Computed values

Crystal  Space group  System  Method  Remark  Result
MgCd3Hg2Te6  P3m1  -  PBEsol  -  calculated HOMO-LUMO gap 0.124 eV
ZrAgCu  P6̄m2, no. 187  niobium at the zirconium position, 1/12 substitution  PBEsol  doubtful  substitution energy E_sub 0.63 eV
BaAl  R-3m  Si substituting for Al, 1 in 14  HSE06  -  substitution energy E_sub -0.41 eV
ZrAu₂Al  Fm3̄m, no. 225  titanium at the zirconium position, 1/8 substitution  r2SCAN  -  density of states N(E) averaged over approximately EF ± 0.4 eV 0.348 states/eV per atom